At the HSE06 level, Cr₈CoCu₃Se₁₆ (space group P-4m2, #115) shows a theoretical energy band gap of 0.00 eV.
According to r2SCAN, Np₂AsH₂S (space group P-3m1, #164) has a theoretical energy band gap of 0.00 eV.
At the HSE06 level, K₄RbI₅ (space group I4/mmm, #139) shows a theoretical energy band gap of 4.99 eV.
According to HSE06, IrBi₂LiO₆ (space group P2₁/c, #14) has a theoretical energy band gap of 1.32 eV.
At the HSE06 level, TaLaN₃ (space group C2/m, #12) shows a theoretical energy band gap of 0.00 eV.
At the HSE06 level, YTm₂Tl₃S₆ (space group C2/m, #12) (remark: 4f levels left out) shows a theoretical energy band gap of 1.92 eV.
At the r2SCAN level, RuMnVGe (space group F-43m, #216) shows a theoretical energy band gap of 0.00 eV.
At the HSE06 level, C₁₅H₉F₃O₂ (space group P2₁, #4) shows a theoretical energy band gap of 4.03 eV.
According to HSE06, KAs₂ (space group C2/m, #12) has a theoretical energy band gap of 1.10 eV.
According to HSE06, Mg₂AgTl₃F₉ (space group C2/m, #12) has a theoretical energy band gap of 1.48 eV.
At the HSE06 level, Ru₂BiO₇ (space group I2₁2₁2₁, #24) shows a theoretical energy band gap of 0.44 eV.
According to HSE06, CrCs₃H₆ (space group Fm-3m, #225) has a theoretical energy band gap of 4.41 eV.